Computed values

Pb2SnSTeSe in Cm; DFT-HSE06; Pb2SnSTe2–Pb2SnSSe2 mixing energy (P3m1 endmembers as reference): 10.79 meV/atom